- CrV₂Te₄ in C2/m, No. 12: optPBE-vdW net moment 0.4 μB per atom
- HfFe4Al in F-43m, spins tetrahedral: DFT (LDA) net moment 0.0 μB per atom
- CuGeP2 in Ama2: BEEF-vdW (remark: doubtful: it includes the strain energy of another functional's geometry) energy relative to the I-42d order -0.661 meV/atom
- Sc₄ZrCd₅ in P4/mmm, No. 123: DFT-r2SCAN elastic constant C33 96.64 GPa, elastic constant C44 66.05 GPa, Poisson's ratio (Hill average) 0.295, longitudinal speed of sound in a polycrystal 4.470 km/s, transverse speed of sound in a polycrystal 2.411 km/s, elastic Debye temperature 287.0 K
- BiPTe2S4 in P1, at 2 GPa: ωB97X (remark: doubtful: the cells may differ in a second way, such as a distortion that only some of them made, so their differences needn't come from the stated change) theoretical band gap 5.7 eV
- La₃SnC₂ in I4/mmm, No. 139: DFT-HSE06 theoretical band gap 0.0 eV
- Mn₂NiSi in I4/mmm, No. 139: DFT (LDA) bulk modulus 252 GPa
- Mg₂CdZnO₄ in P3m1, No. 156, +1.2% (0001) biaxial strain: PET-MAD-S 1.6 (machine-learned potential) volume 13 Å³ per atom
- BiInS3 in Cmc21: HSE06+D3(BJ) onset of strong absorption (10 per μm) 3.087 eV, reflectance at 589 nm 25.88 %, refractive index at 589 nm 3.071, extinction coefficient at 589 nm 0.000, refractive index at 193 nm 1.542, extinction coefficient at 193 nm 2.031
- InGaAl3Sb5 in R3m, R3m order with 29% unlike pairs: DFT-r2SCAN energy relative to the R3m order with 14% unlike pairs -0.730 meV/atom
- Cs₃InF₆ in I4/mmm, No. 139: DD-RSH-CAM theoretical smallest direct gap 10.92 eV, median energy of the optical transitions 19.04 eV
- Ni₂AuAl in F-43m, No. 216: DFT-PBEsol volume 13 Å³ per atom
- Cu₂SnS₂Te in Imm2, No. 44: r2SCAN+rVV10 theoretical band gap 0.2 eV
- NbV₃CN₃ in P3m1, No. 156: TPSS net moment 0.2 μB per atom
- Li8Si in I4/mmm: DFT-PBEsol energy of formation -0.1 eV per atom
- Al₄Se₃S₂ in C2/m, No. 12: TM (remark: doubtful: it includes the strain energy of another functional's geometry) energy of formation -0.7 eV per atom
- Sr₂SiO₄ in I4/mmm, No. 139: DFT-r2SCAN hole mass (harmonic mean over directions) 1.165 m_e, shear modulus (Hill average) 85.49 GPa, Young's modulus (Hill average) 213.4 GPa, elastic constant C11 230.1 GPa, elastic constant C12 98.57 GPa
- C₂H₂N₆O₄ in P2₁/c, No. 14, under an applied pressure of 2 GPa: HSE06+D3(BJ) lowest optical phonon at the zone centre (negative if imaginary) 44.68 cm⁻¹
- ZrTaV₄ in Cm, No. 8: AM05 density of states within about 0.4 eV of the Fermi level 1.532 states/eV per atom
- CsTmO₂ in R-3m, No. 166: DFT-PBEsol (remark: without LO-TO splitting) top optical phonon 454 cm⁻¹
- AgHgSI in Pmma, No. 51, biaxially strained by +2.4% in the (001) plane, cell otherwise fixed: DFT-PBEsol (remark: doubtful: it relaxed to a cell whose proportions differ from the given one's by over 8%) theoretical band gap 1.2 eV
- MgRh₆Ni in C2/m, No. 12: OFR2 spin polarisation near the Fermi level -8.66 %, largest spin moment on one atom 0.563 μB
- VHf₂Se₆ in P-31m, No. 162: r2SCAN+rVV10 net moment 0.1 μB per atom
- ScAgCu2F8 in I-4: PBE0 largest spin moment on one atom 0.852 μB